Computed values

LaInOSe<sub>2</sub> (Aem2), (110) surface, d<sub>slab</sub> = 5.3 Å
functional: r2SCAN
surface energy: 0.55 J/m²

Ba<sub>3</sub>ZrRu<sub>2</sub>O<sub>9</sub> (P6<sub>3</sub>/mmc), Mo at the Ru position (Mo<sub>Ru</sub>), substitution level 1/4
functional: r2SCAN
spin polarisation near the Fermi level: -47.14 %

TaSn<sub>2</sub>S<sub>3</sub>Te<sub>2</sub>Se (Cm)
functional: r2SCAN+D3(BJ)
mean distance from Se to its 3 nearest neighbours: 2.677 Å
mean distance from Te to its 3 nearest neighbours: 2.897 Å

MgIn2GeO6 (R3), neutral Mg vacancy, 40-atom cell
functional: PBEsol
calculated widest gap near the Fermi level: 2.000 eV
calculated gap between filled and empty levels: 0.000 eV

BaIrIn4 (Pmma), Al substituting for In (next to 2 Ir), 1 in 16
functional: HSE06
density of states within about 0.4 eV of the Fermi level: 0.296 states/eV per atom

Ti<sub>2</sub>InS (R3m), Se at the S position (Se<sub>S</sub>), substitution level 1/7
functional: BLYP
density of states within about 0.4 eV of the Fermi level: 0.809 states/eV per atom

Cu<sub>4</sub>Zn<sub>5</sub> (I4/mmm), Hg at the Zn position (Hg<sub>Zn</sub>) (next to 6 Cu and 6 Zn), substitution level 1/15
functional: LDA
density of states within about 0.4 eV of the Fermi level: 0.230 states/eV per atom

La<sub>2</sub>Rh<sub>4</sub>NiAs<sub>3</sub> (C222), Ru at the Rh position (Ru<sub>Rh</sub>) (site 2 of 3), substitution level 1/12
functional: PBEsol
remark: doubtful: it relaxed to a cell whose proportions differ from the given one's by over 8%
density of states within about 0.4 eV of the Fermi level: 0.756 states/eV per atom
spin polarisation near the Fermi level: -6.19 %
net spin moment of the cell: 1.168 μB
largest spin moment on one atom: 0.273 μB

Cd<sub>2</sub>Hg<sub>2</sub>SSe<sub>3</sub> (Pm), Cl at the Se position (Cl<sub>Se</sub>) (site 1 of 3), substitution level 1/12
functional: LDA
remark: doubtful: it includes the strain energy of another functional's geometry
substitution energy: -0.04 eV

In<sub>3</sub>Se<sub>2</sub>S (P3m1), neutral Se on the S site (Se<sub>S</sub>) (site 2 of 2), 36-atom host supercell
functional: r2SCAN+D3(BJ)-ATM
calculated widest gap near the Fermi level: 0.946 eV
calculated gap between filled and empty levels: 0.946 eV

In3GaAl3N7 (R3m), neutral In vacancy (site 2 of 3), 42-atom cell
functional: HSE06
calculated widest gap near the Fermi level: 0.482 eV
calculated gap between filled and empty levels: 0.482 eV
net spin moment of the cell: 3 μB
largest spin moment on one atom: 0.673 μB

ordered PbS<sub>0.75</sub>Te<sub>0.25</sub> (Pm), neutral Te on the S site (Te<sub>S</sub>) (site 1 of 3), 32-atom host supercell
functional: HSE06
calculated widest gap near the Fermi level: 0.776 eV
calculated gap between filled and empty levels: 0.776 eV

MgTiZn2 (Fm-3m)
functional: PET-MAD-S 1.6 (machine-learned potential)
remark: without LO-TO splitting
highest zone-center phonon: 272 cm⁻¹

Ti5Nb (Amm2), (010) surface, 9.8 Å film
functional: r2SCAN+D3(BJ)-ATM
remark: doubtful: it includes the strain energy of another functional's geometry
surface energy: 2.22 J/m²

TiRuSi (Pnma), Hf at the Ti position (Hf<sub>Ti</sub>), substitution level 1/8
functional: HSE06
substitution energy: -0.12 eV

LaNi<sub>2</sub>Ga (P6<sub>3</sub>/mmc), (10-10) surface, d<sub>slab</sub> = 7.2 Å
functional: PBEsol
work function: 3.44 eV

K<sub>3</sub>Cu<sub>3</sub>As<sub>2</sub> (R-3m), neutral Cu vacancy (V<sub>Cu</sub>), pure-element reservoirs, 32-atom supercell
functional: PBEsol
formation energy: 0.77 eV

VCo<sub>4</sub>Ni (C2/m)
functional: SevenNet-0 (machine-learned potential)
formation energy: -0.11 eV per atom

CuPN2 (I-42d), Cr substituting for P, 1 in 8
functional: r2SCAN
net spin moment of the cell: 1 μB
largest spin moment on one atom: 1.434 μB

Ca5Ir3O12 (P-62m)
functional: SevenNet-l3i5 (machine-learned potential)
volume: 12.6 Å³ per atom

Sr<sub>6</sub>Te<sub>3</sub>S<sub>2</sub>Se (C2)
functional: r2SCAN
volume: 33.2 Å³ per atom

Ca<sub>4</sub>Sn<sub>2</sub>N, (001)-oriented film, ca. 7 Å thick, in the ordered crystal's own setting, outermost Ca sites occupied by Cd
functional: HSE06
calculated band gap: 0.00 eV

TiTa<sub>5</sub>Pt<sub>2</sub> (P-4m2), neutral Ta vacancy (V<sub>Ta</sub>) (next to 2 Ti), pure-element reservoirs, 32-atom supercell
functional: HSE06
remark: doubtful: it includes the strain energy of another functional's geometry
formation energy: 2.98 eV

Y6TaNbO14 (C2/m), neutral O vacancy (site 4 of 5), 44-atom cell
functional: r2SCAN+D3(BJ)
net spin moment of the cell: 2 μB
largest spin moment on one atom: 0.500 μB

HfZrC (P3m1), O substituting for C, 1 in 9
functional: r2SCAN
lattice constant a: 3.298 Å
lattice constant c: 5.343 Å
mean distance from the doped site to its 6 nearest neighbours: 2.303 Å
change in volume per atom: -1.046 %

In<sub>6</sub>Ga<sub>2</sub>TeSe<sub>7</sub>, neutral In vacancy (V<sub>In</sub>) (site 3 of 6) in a sheet, 32-atom host supercell
functional: HSE06
remark: doubtful: the k-mesh, or the interpolation on it, may be too coarse
net spin moment of the cell: 0.000 μB
largest spin moment on one atom: 0.000 μB

LaRhBN (P4/nmm), (001) surface, d<sub>slab</sub> = 14.9 Å
functional: r2SCAN
work function: 1.74 eV

Ru<sub>4</sub>Zn<sub>2</sub>GaGe (P4/mmm), neutral Ga vacancy (V<sub>Ga</sub>), 32-atom host supercell
functional: HSE06
density of states within about 0.4 eV of the Fermi level: 0.854 states/eV per atom

Cu2HgSiS4 (Pmn21), Ru substituting for Cu, 1 in 8
functional: PBEsol
calculated gap between filled and empty levels: 0.032 eV

YScZnIn (F-43m), (110) surface, d<sub>slab</sub> = 7.5 Å
functional: MS1
density of states within about 0.2 eV of the Fermi level: 0.957 states/eV per atom

ZnSe (Pmmn), (001) surface, 8.0 Å film
functional: PET-OMAD-S (machine-learned potential)
surface energy: 1.05 J/m²
experiment: ZnSe (F-43m): surface energy = 0.6 J/m² ((110) face, fracture energy, fracture experiments)

La<sub>2</sub>IrAg (R-3m), (11-20) surface, d<sub>slab</sub> = 12.6 Å
functional: optB88-vdW
work function: 2.84 eV